r2SCAN meta-GGA predicts that monoclinic LaSn (space group #11) has an elastic Debye temperature of 232.0 K.